Computed values

YAg<sub>6</sub>Ga<sub>2</sub> intermetallic (space group P4/mmm, #123)
functional: r2SCAN
Im ε<sub>inter</sub> at ħω = 3 eV: 7.5
Im ε<sub>inter</sub> at ħω = 5 eV: 5.5

Hf<sub>3</sub>TiSe<sub>8</sub> (hafnium titanium selenide) (space group R-3m, #166)
functional: r2SCAN+rVV10
m<sub>e</sub>*: 0.59 m0

NaCa<sub>2</sub>VF<sub>8</sub> (sodium calcium vanadium fluoride) (space group Cmmm, #65)
functional: r2SCAN+U
J<sub>s</sub>: 0.13 T

Pd<sub>4</sub>Cu<sub>3</sub> intermetallic (space group R-3m, #166)
functional: r2SCAN
cell volume per atom: 13.7 Å³/atom